Simulation summary

The reaction Ge-O + HCl → Ge-Cl + H-O of one molecule with one Ge-O bond in glassy GeO2 (at one 1.74 Å bond picked as typical, with the attacked Ge bonded to 4 O, and the leaving O to 2 Ge at an angle of 126° to the bond, with the molecule beside it, before it reacts) was studied in r2SCAN+rVV10 (remark: a learned potential made the glass), where its d(Ge–O) between the attacked and leaving atoms equals 1.76 Å, its r(Ge_attacked–Cl_molecule) equals 3.72 Å, its r(Cl_mol···H_transferred) equals 1.30 Å and its distance d(O–H) between the leaving and transferred atoms equals 1.98 Å.